DFT results

| Formula | Symmetry | Theory | Remark | Mixing enthalpy with respect to P2/m YSc5N6 and P2/m YAl5N6 [meV per atom] |
|---|---|---|---|---|
| Al2 N6 Sc3 Y1 | Pm | r2SCAN meta-GGA | doubtful: it includes the strain energy of another functional's geometry | 84.09 |